Simulation summary

According to r2SCAN meta-GGA, TcPt3 [I4/mmm, tetragonal] has a closest Pt–Pt contact distance of 2.75 Å and a distance between the nearest technetium and platinum atoms of 2.75 Å. At the r2SCAN+rVV10 level, elpasolite cesium sodium lanthanum bromide shows an elastic constant C11 of 41.3 GPa, an elastic constant C12 of 8.3 GPa and an elastic constant C44 of 7.1 GPa.